Compound, Symmetry, System, Method, Remark, Result
β-Si₃N₄(0001) terminated with 6.0 OH nm⁻² and 6.0 NH nm⁻², -, "ordered monolayer of the silanetriol C12H28O3Si (O-H* + R-Si(OH)3 → O-Si(OH)2R* + H2O, R = dodecyl), surface density 4 molecules per nm², 2 in each cell", rev-vdW-DF2, this kind of calculation missed its lab check; such tilts were far too large; the silanes aren't cross-linked, average tail tilt angle from the surface normal 3 degrees
β-Ga2O3 (C2/m) with Si on 1.67% of the Ga sites (6.3×10²⁰ cm⁻³), -, "periodic array of neutral dopants, site beside 4 O, at the undoped r2SCAN lattice, no spin-orbit coupling", LAK on r2SCAN geometries, not checked against measurements, "rms electron–defect scattering matrix element of the dopant multiplied by supercell volume Ω, for q = 0.56 Å⁻¹ at 0.92 eV from the conduction band edge 26 eV Å³"
oxygen interstitial (O_i) in a-In-Ga-Zn-O with In:Ga:Zn = 1:3:6, -, "at a site where it rests at charge 0 as a peroxide ion, with O bonded to Zn at 2.04 Å, In at 2.27 Å, Zn at 2.34 Å, and O bonded to Zn at 1.99 Å, Zn at 2.12 Å, Fermi level at the conduction band minimum, against ½O2", DD-PBE0, "a learned potential made the glass; not checked against measurements, and a related check on crystals missed; a single hole may be bound too weakly; one site in one model", "E_form, charge state -1 -0.33 eV"
AlRu, Pm-3m, "under uniaxial tension along [110], all other stress components relaxed", r2SCAN, "run without spin, though a magnetic state lies lower at the highest stress", volume change at 1% tensile strain 0.5 %; volume change at 2.5% tensile strain 1.2 %; volume change at 5% tensile strain 2.5 %; volume change at 7.5% tensile strain 3.9 %; volume change at 10% tensile strain 5.4 %; volume change at 12.5% tensile strain 7.1 %
β-ZrF₄(100) decorated with a single ZrF₄ unit, -, "reaction Zr* + 4 F* + 2 Zn(C2H5)2(g) → ZrF2(C2H5)2(g) + 2 ZnF(C2H5)(g) at the added Zr atom (originally bonded to 6 F), lateral cell area of 1.54 nm²", r2SCAN+rVV10, this method missed its lab check on which materials etch, "overall reaction energy, normalized per atom removed 4.37 eV"
monoclinic HfO₂, -, "Nb substituting for Hf (Nb_Hf), q = +1, defect density 1×10²⁰ cm⁻³, without phonon-carrier scattering, orientational average", r2SCAN + T-matrix and Boltzmann transport, this method missed its lab check on dopants that give free carriers; the defect's scattering is probably a little low; the host's anharmonic force constants fit less well than usual, "lattice thermal conductivity suppression (1 − κL/κL,0) at 300 K 4.6 %; increase in inverse thermal conductivity at 300 K 3.7 m K/kW"
gas-phase bond fission of TaCl₃Br yielding TaCl₃ + Br, -, -, PBE0-D3(BJ)//ωB97X-D3(BJ), not checked against measurements; a ground state's spin is unsure, bond cleavage energy at 0 K 3.77 eV
wurtzite Al0.67Sc0.33N with Zn on 18.8% of the cation sites and compensating vacancies on 6.25% of the N sites, -, "stress-free, one quasi-random Al23Sc16Zn9N45 cell", r2SCAN, the same calculation in r2SCAN+rVV10 missed its lab check, "ε∞,⊥ 5.22; εzz^∞ (z ∥ c) 5.59"